cubic Fe₂Ir₃B (P4₃32, No. 212); GGA-PBE; magnetization M: 1.1 μB/atom